An O atom (neighbours Zn at 1.96 Å (which has 2 O), Zn at 1.97 Å (4 O), In at 2.16 Å (6 O), In at 2.23 Å (5 O); 3.18 Å from the defect) at interstitial H (charge -1; as H on metal; nearest metals Zn at 1.6 Å, Ga at 2.4 Å, Ga at 2.6 Å, Zn at 3.3 Å and Zn at 3.4 Å) in InGaZnO4 (amorphous, quench rate = 270 K/ps) was studied in LAK ΔSCF on r2SCAN geometries (remark: not checked against measurements; a learned potential made the glass; usually not the lowest form at this charge; includes a lasting rearrangement of the glass; without the cell's charged background, about 0.2 eV higher per unit of positive charge), where its O 1s XPS binding energy shift vs. the mean over O atoms in the defect-free film equals 0.13 eV.